DFT results

| Crystal | Space group | Method | Result |
|---|---|---|---|
| SrNiH6 | No. 166 | MACE-MPA-0 (machine-learned potential) | polycrystalline shear modulus in the Voigt-Reuss-Hill approximation 24.25 GPa; Hill-averaged Young's modulus 61.53 GPa; C11 90.41 GPa; C12 32.92 GPa; C13 27.35 GPa; C33 55.89 GPa |
| MgHg4Se5 | No. 82 | MACE-MPA-0 (machine-learned potential) | polycrystalline shear modulus in the Voigt-Reuss-Hill approximation 13.44 GPa; Hill-averaged Young's modulus 36.18 GPa; C11 53.16 GPa; C12 29.31 GPa; C13 34.39 GPa; C33 48.76 GPa |
| LiCdSBr | P3m1 | PET-OMat-S (machine-learned potential) | polycrystalline shear modulus in the Voigt-Reuss-Hill approximation 11.16 GPa; Hill-averaged Young's modulus 30.02 GPa; C11 54.84 GPa; C12 30.32 GPa; C13 20.78 GPa; C33 42.67 GPa |
| CrMn2Pt | No. 123 | PET-OMat-S (machine-learned potential) | polycrystalline shear modulus in the Voigt-Reuss-Hill approximation 106.3 GPa; Hill-averaged Young's modulus 246.2 GPa; C11 218.0 GPa; C12 38.74 GPa; C13 82.40 GPa; C33 247.6 GPa |
| In2AuSn2 | No. 156 | PET-OMat-S (machine-learned potential) | polycrystalline shear modulus in the Voigt-Reuss-Hill approximation 7.33 GPa; Hill-averaged Young's modulus 20.79 GPa; C11 47.92 GPa; C12 36.67 GPa; C13 40.26 GPa; C33 57.53 GPa |
| In5N2PSb2 | No. 8 | SevenNet-l3i5 (machine-learned potential) | polycrystalline shear modulus in the Voigt-Reuss-Hill approximation 16.98 GPa; Hill-averaged Young's modulus 46.47 GPa; Γ-point frequency of the computational cell's topmost phonon branch 402.6 cm-1; νH 0.368; empirical Vickers hardness estimate 2.564 GPa; longitudinal wave velocity of the polycrystalline aggregate 3.703 km/s |
| BaSiP2O8 | No. 12 | MACE-MPA-0 (machine-learned potential) | polycrystalline shear modulus in the Voigt-Reuss-Hill approximation 54.26 GPa; Hill-averaged Young's modulus 132.8 GPa; νH 0.224; longitudinal wave velocity of the polycrystalline aggregate 6.356 km/s; polycrystalline shear wave velocity 3.792 km/s; elastic Debye temperature θD 531.0 K |
| SrY2F8 | No. 12 | PET-MAD-S 1.6 (machine-learned potential) | polycrystalline shear modulus in the Voigt-Reuss-Hill approximation 32.87 GPa; Hill-averaged Young's modulus 87.90 GPa; νH 0.337; longitudinal wave velocity of the polycrystalline aggregate 5.297 km/s; polycrystalline shear wave velocity 2.626 km/s; elastic Debye temperature θD 371.1 K |
| CsLiTe | No. 62 | PBEsol | polycrystalline shear modulus in the Voigt-Reuss-Hill approximation 7.06 GPa; Hill-averaged Young's modulus 17.89 GPa; νH 0.268; longitudinal wave velocity of the polycrystalline aggregate 2.391 km/s; polycrystalline shear wave velocity 1.346 km/s |
| Pb2CdSeSTe | No. 8 | PBEsol | polycrystalline shear modulus in the Voigt-Reuss-Hill approximation 21.80 GPa; Hill-averaged Young's modulus 57.98 GPa; Γ-point frequency of the computational cell's topmost phonon branch 203.3 cm-1; formation energy referenced to the P3m1 phases of Pb2CdSe2Te and Pb2CdS2Te 3.473 meV/atom; νH 0.330; longitudinal wave velocity of the polycrystalline aggregate 3.303 km/s |
| AgBiOTe | P4/nmm | SevenNet-l3i5 (machine-learned potential) | polycrystalline shear modulus in the Voigt-Reuss-Hill approximation 19.91 GPa; Hill-averaged Young's modulus 54.36 GPa; C11 106.7 GPa; C12 60.12 GPa; C13 49.21 GPa; C33 83.87 GPa |
| AlScIn2N4 | No. 10 | PET-OMAD-S (machine-learned potential) | polycrystalline shear modulus in the Voigt-Reuss-Hill approximation 107.8 GPa; Hill-averaged Young's modulus 274.6 GPa; νH 0.274; longitudinal wave velocity of the polycrystalline aggregate 7.217 km/s; polycrystalline shear wave velocity 4.029 km/s; elastic Debye temperature θD 597.3 K |
| ZrTi3Ag4In4 | No. 215 | SG4 | polycrystalline shear modulus in the Voigt-Reuss-Hill approximation 36.09 GPa; Hill-averaged Young's modulus 96.67 GPa; Γ-point frequency of the computational cell's topmost phonon branch 219.2 cm-1; formation energy referenced to the F-43m phases of ZrAgIn and TiAgIn 7.413 meV/atom; νH 0.339; longitudinal wave velocity of the polycrystalline aggregate 4.452 km/s |
| CsKTiF6 | No. 149 | PET-MAD-S 1.6 (machine-learned potential) | polycrystalline shear modulus in the Voigt-Reuss-Hill approximation 5.62 GPa; Hill-averaged Young's modulus 15.30 GPa; C11 35.47 GPa; C12 27.15 GPa; C13 13.33 GPa; C33 15.39 GPa |
| CuAg | No. 187 | EAM (force field) | polycrystalline shear modulus in the Voigt-Reuss-Hill approximation 33.20 GPa; Hill-averaged Young's modulus 90.75 GPa; C11 160.7 GPa; C12 100.9 GPa; C13 80.25 GPa; C33 175.6 GPa |
| Ir2RhCu | No. 99 | PET-OMat-S (machine-learned potential) | polycrystalline shear modulus in the Voigt-Reuss-Hill approximation 132.2 GPa; Hill-averaged Young's modulus 335.6 GPa; C11 462.3 GPa; C12 134.6 GPa; C13 178.1 GPa; C33 305.0 GPa |
| AgTl2AsTe2 | No. 119 | PET-MAD-S 1.6 (machine-learned potential) | polycrystalline shear modulus in the Voigt-Reuss-Hill approximation 11.76 GPa; Hill-averaged Young's modulus 32.30 GPa; C11 62.91 GPa; C12 26.40 GPa; C13 38.35 GPa; C33 52.64 GPa |
| Ti3Ta2NbCu3Ru3 | No. 35 | PET-OMat-S (machine-learned potential) | polycrystalline shear modulus in the Voigt-Reuss-Hill approximation 69.30 GPa; Hill-averaged Young's modulus 184.8 GPa; νH 0.333; longitudinal wave velocity of the polycrystalline aggregate 5.254 km/s; polycrystalline shear wave velocity 2.627 km/s; elastic Debye temperature θD 355.4 K |
| Mg2GeSiP4 | No. 82 | PET-OMat-S (machine-learned potential) | polycrystalline shear modulus in the Voigt-Reuss-Hill approximation 32.75 GPa; Hill-averaged Young's modulus 84.43 GPa; C11 106.7 GPa; C12 47.77 GPa; C13 54.45 GPa; C33 78.68 GPa |
| Cs2GeCl5Br | No. 107 | PET-OMat-S (machine-learned potential) | polycrystalline shear modulus in the Voigt-Reuss-Hill approximation 4.59 GPa; Hill-averaged Young's modulus 11.65 GPa; C11 15.47 GPa; C12 4.66 GPa; C13 5.83 GPa; C33 12.28 GPa |
| BaPdSb | No. 187 | PET-OMat-S (machine-learned potential) | polycrystalline shear modulus in the Voigt-Reuss-Hill approximation 17.35 GPa; Hill-averaged Young's modulus 46.58 GPa; C11 88.17 GPa; C12 59.98 GPa; C13 29.06 GPa; C33 56.70 GPa |
| Ga2Al2N3P | P3m1 | PET-OMat-S (machine-learned potential) | polycrystalline shear modulus in the Voigt-Reuss-Hill approximation 77.45 GPa; Hill-averaged Young's modulus 195.6 GPa; C11 234.9 GPa; C12 86.17 GPa; C13 77.72 GPa; C33 284.9 GPa |
| MoNiAs | No. 189 | PBEsol | polycrystalline shear modulus in the Voigt-Reuss-Hill approximation 88.51 GPa; Hill-averaged Young's modulus 235.6 GPa; C11 348.2 GPa; C12 181.2 GPa; C13 176.0 GPa; C33 324.9 GPa |
| PoTe3Cl4 | No. 8 | optPBE-vdW | polycrystalline shear modulus in the Voigt-Reuss-Hill approximation 8.51 GPa; Hill-averaged Young's modulus 20.78 GPa; Γ-point frequency of the computational cell's topmost phonon branch 284.9 cm-1; formation energy referenced to the C2/m phases of PoCl and TeCl -0.558 meV/atom; νH 0.220 |